Computed values

According to r2SCAN, YRaLiS3 [#63] has an rms displacement u_rms of Y along [100] at T = 298 K of 0.080 Å, a root mean square displacement (RMSD) of Y along the crystallographic b axis at 298 K of 0.097 Å, an Y c-axis RMS displacement at 298 K of 0.076 Å, an rms displacement u_rms of S along [100] at T = 298 K of 0.089 Å, a root mean square displacement (RMSD) of S along the crystallographic b axis at 298 K of 0.097 Å and a S c-axis RMS displacement at 298 K of 0.093 Å.
According to r2SCAN, GaCo4Mn3 [#139] has a Mn c-axis RMS displacement at 298 K of 0.060 Å, a root-mean-square displacement of manganese perpendicular to the c axis at 298 K of 0.059 Å, a Co c-axis RMS displacement at 298 K of 0.061 Å, a root-mean-square displacement of cobalt perpendicular to the c axis at 298 K of 0.061 Å, a Ga c-axis RMS displacement at 298 K of 0.063 Å and a root-mean-square displacement of gallium perpendicular to the c axis at 298 K of 0.064 Å.
At the r2SCAN level, GaScTeO6 [#163] shows an O c-axis RMS displacement at 298 K of 0.073 Å and a root-mean-square displacement of oxygen perpendicular to the c axis at 298 K of 0.069 Å.
According to r2SCAN, Ba3HfZr2O9 [P-3m1] has a Ba c-axis RMS displacement at 298 K of 0.084 Å, a root-mean-square displacement of barium perpendicular to the c axis at 298 K of 0.084 Å, a Hf c-axis RMS displacement at 298 K of 0.053 Å, a root-mean-square displacement of hafnium perpendicular to the c axis at 298 K of 0.053 Å, a Zr c-axis RMS displacement at 298 K of 0.055 Å and a root-mean-square displacement of zirconium perpendicular to the c axis at 298 K of 0.054 Å.
At the r2SCAN level, disodium tellurate [#60] shows an rms displacement u_rms of Na along [100] at T = 298 K of 0.106 Å, a root mean square displacement (RMSD) of Na along the crystallographic b axis at 298 K of 0.120 Å, a Na c-axis RMS displacement at 298 K of 0.132 Å, an rms displacement u_rms of Te along [100] at T = 298 K of 0.084 Å, a root mean square displacement (RMSD) of Te along the crystallographic b axis at 298 K of 0.068 Å and a Te c-axis RMS displacement at 298 K of 0.063 Å.
According to r²SCAN+rVV10, cesium bromodiiodide [#62] has an rms displacement u_rms of Cs along [100] at T = 298 K of 0.190 Å, a root mean square displacement (RMSD) of Cs along the crystallographic b axis at 298 K of 0.173 Å, a Cs c-axis RMS displacement at 298 K of 0.211 Å, an rms displacement u_rms of I along [100] at T = 298 K of 0.187 Å, a root mean square displacement (RMSD) of I along the crystallographic b axis at 298 K of 0.174 Å and an I c-axis RMS displacement at 298 K of 0.183 Å.
At the r2SCAN level, PtSiSb [Pbca] shows an rms displacement u_rms of Sb along [100] at T = 298 K of 0.063 Å, a root mean square displacement (RMSD) of Sb along the crystallographic b axis at 298 K of 0.065 Å and a Sb c-axis RMS displacement at 298 K of 0.068 Å.
According to r2SCAN, CuSnSbS4 [Imma] has an rms displacement u_rms of Sb along [100] at T = 298 K of 0.100 Å, a root mean square displacement (RMSD) of Sb along the crystallographic b axis at 298 K of 0.140 Å, a Sb c-axis RMS displacement at 298 K of 0.110 Å, an rms displacement u_rms of S along [100] at T = 298 K of 0.105 Å, a root mean square displacement (RMSD) of S along the crystallographic b axis at 298 K of 0.100 Å and a S c-axis RMS displacement at 298 K of 0.106 Å.
According to r2SCAN, HfCu2Ca2S5 [#12] has an rms displacement u_rms of Hf along [100] at T = 298 K of 0.092 Å, a root mean square displacement (RMSD) of Hf along the crystallographic b axis at 298 K of 0.084 Å, a Hf c-axis RMS displacement at 298 K of 0.092 Å, an rms displacement u_rms of S along [100] at T = 298 K of 0.092 Å, a root mean square displacement (RMSD) of S along the crystallographic b axis at 298 K of 0.089 Å and a S c-axis RMS displacement at 298 K of 0.096 Å.
According to r²SCAN+U, CoNa3O3 [#2] has an rms displacement u_rms of O along [100] at T = 298 K of 0.104 Å, a root mean square displacement (RMSD) of O along the crystallographic b axis at 298 K of 0.105 Å and an O c-axis RMS displacement at 298 K of 0.100 Å.
According to r²SCAN+rVV10, Ba3Mg2Sb4 [C2/m] has an rms displacement u_rms of Ba along [100] at T = 298 K of 0.114 Å, a root mean square displacement (RMSD) of Ba along the crystallographic b axis at 298 K of 0.111 Å, a Ba c-axis RMS displacement at 298 K of 0.119 Å, an rms displacement u_rms of Mg along [100] at T = 298 K of 0.116 Å, a root mean square displacement (RMSD) of Mg along the crystallographic b axis at 298 K of 0.113 Å and a Mg c-axis RMS displacement at 298 K of 0.118 Å.
At the r2SCAN level, CoMn5 [#65] shows an rms displacement u_rms of Mn along [100] at T = 298 K of 0.085 Å, a root mean square displacement (RMSD) of Mn along the crystallographic b axis at 298 K of 0.083 Å, a Mn c-axis RMS displacement at 298 K of 0.086 Å, an rms displacement u_rms of Co along [100] at T = 298 K of 0.079 Å, a root mean square displacement (RMSD) of Co along the crystallographic b axis at 298 K of 0.076 Å and a Co c-axis RMS displacement at 298 K of 0.078 Å.
According to r2SCAN, MgSrSi [#62] has an rms displacement u_rms of Sr along [100] at T = 298 K of 0.097 Å, a root mean square displacement (RMSD) of Sr along the crystallographic b axis at 298 K of 0.099 Å, a Sr c-axis RMS displacement at 298 K of 0.103 Å, an rms displacement u_rms of Mg along [100] at T = 298 K of 0.105 Å, a root mean square displacement (RMSD) of Mg along the crystallographic b axis at 298 K of 0.098 Å and a Mg c-axis RMS displacement at 298 K of 0.107 Å.
At the r2SCAN level, PtCu2Ho2Ba3O10 [#12] shows an rms displacement u_rms of Cu along [100] at T = 298 K of 0.069 Å, a root mean square displacement (RMSD) of Cu along the crystallographic b axis at 298 K of 0.070 Å, a Cu c-axis RMS displacement at 298 K of 0.072 Å, an rms displacement u_rms of Pt along [100] at T = 298 K of 0.056 Å, a root mean square displacement (RMSD) of Pt along the crystallographic b axis at 298 K of 0.059 Å and a Pt c-axis RMS displacement at 298 K of 0.053 Å.
According to r2SCAN, AlSr3HO4 [#140] has a H c-axis RMS displacement at 298 K of 0.190 Å and a root-mean-square displacement of hydrogen perpendicular to the c axis at 298 K of 0.139 Å.
At the r2SCAN level, Os2PrB2 [#70] shows an rms displacement u_rms of Pr along [100] at T = 298 K of 0.082 Å, a root mean square displacement (RMSD) of Pr along the crystallographic b axis at 298 K of 0.067 Å, a Pr c-axis RMS displacement at 298 K of 0.089 Å, an rms displacement u_rms of Os along [100] at T = 298 K of 0.062 Å, a root mean square displacement (RMSD) of Os along the crystallographic b axis at 298 K of 0.068 Å and an Os c-axis RMS displacement at 298 K of 0.061 Å.